Calculated properties

PBEsol on rescaled r²SCAN geometries run on orthorhombic PdSi (palladium monosilicide) in Pnma, no. 62, freestanding nanowire (growth direction [001], diameter 0.93 nm), wire stoichiometry Pd14Si14, 28 atoms in the 1D unit cell (remark: this method missed its lab check on elements' work functions; partly reconstructed from the ideal cut) finished: work function = 4.48 eV
rev-vdW-DF2//r²SCAN+rVV10 run on TiSi2(C54)(001), rearranged from the bare surface, at 7.7 adsorbed O per nm², in-plane supercell area: 1.57 nm2 (remark: a rebuilt layer, which a real surface needn't reach) finished: work function = 4.93 eV, change in work function from the unmodified surface = 0.35 eV
rev-vdW-DF2//r²SCAN+rVV10 run on Mo(211) surface carrying 16.5 adsorbed sulfur atoms per nm², with no termination before adsorption, in-plane supercell area: 0.97 nm2 (remark: a rebuilt layer, which a real surface needn't reach; r2SCAN+rVV10 missed its lab check on level shifts; r2SCAN+rVV10's magnetism here may be an artefact) finished: work function = 5.34 eV, change in work function from the unmodified surface = 0.99 eV
PBEsol on rescaled r²SCAN geometries run on tetragonal Ta2Si (ditantalum silicide) in I4/mcm, no. 140, substrate-free layer, 0.72 nm thick, parallel to the (100) plane, 7-atomic-layer slab with two Si-terminated surfaces (remark: this method missed its lab check on elements' work functions) finished: work function = 4.64 eV
r²SCAN+rVV10 run on Rh(100) surface carrying 3.5 adsorbed hydrogen atoms per nm², with no termination before adsorption, in-plane supercell area: 1.15 nm2 (remark: its electronic state is in doubt; this method missed its lab check on level shifts) finished: work function = 5.35 eV, change in work function from the unmodified surface = 0.15 eV
RPBE//r²SCAN+rVV10 run on initially bare ZrN(100), after replacing 4.8 N per nm² by 2 O each, 0.84 nm² cell (remark: a rebuilt layer, which a real surface needn't reach) finished: work function = 3.25 eV, change in work function from the unmodified surface = 1.12 eV
PBEsol on rescaled r²SCAN geometries run on hexagonal Re (rhenium) in P63/mmc, no. 194, substrate-free layer, 1.34 nm thick, parallel to the (0001) plane, number of atomic layers N = 6 (remark: this method missed its lab check on elements' work functions) finished: work function = 5.03 eV
PBEsol on rescaled r²SCAN geometries run on cubic AuAl2 (purple plague) in Fm-3m, no. 225, substrate-free layer, 0.5 nm thick, parallel to the (100) plane, 3-atomic-layer slab with two Al-terminated surfaces (remark: this method missed its lab check on elements' work functions) finished: work function = 4.28 eV
rev-vdW-DF2 run on an adlayer of atomic Ir on Ir(100), 1.19 nm² cell (remark: lies above a mixture of thinner and denser layers in rev-vdW-DF2) finished: work function (10.1 per nm²) = 5.57 eV, mean Bader charge per adsorbate (10.1 per nm²) = -0.07 e
RPBE on rescaled r²SCAN geometries run on tetragonal CuAl2 (copper dialuminide) in I4/mcm, no. 140, substrate-free layer, 1.12 nm thick, parallel to the (101) plane, 18-atomic-layer slab, Al-terminated on both sides, unrelaxed spacing of 0.34 Å to the subsurface Cu layer, ordered F adlayer of 4.3 atoms/nm² on the top surface (remark: this method missed its lab check on elements' work functions) finished: work function (mean of the top and bottom faces) = 4.87 eV
rev-vdW-DF2//r²SCAN+rVV10 run on initially bare Pd(111), after adsorbing 22.9 O per nm², 0.79 nm² cell (remark: a rebuilt layer, which a real surface needn't reach; its electronic state is in doubt; r2SCAN+rVV10 missed its lab check on level shifts; r2SCAN+rVV10's magnetism here may be an artefact) finished: work function = 6.33 eV, change in work function from the unmodified surface = 0.83 eV
RPBE//r²SCAN+rVV10 run on initially bare Nb(110), after adsorbing 13.0 I per nm², 0.92 nm² cell (remark: a rebuilt layer, which a real surface needn't reach; r2SCAN+rVV10 missed its lab check on level shifts) finished: work function = 4.68 eV, change in work function from the unmodified surface = 0.30 eV